First-principles data

CuCo in Pm-3m | r²SCAN | ΔH_f 0.3 eV atom⁻¹